Simulation summary

vdW-DF-C09 predicts that FePt6Hg (P4/mmm) has a net magnetization of 0.52 μ_B/atom.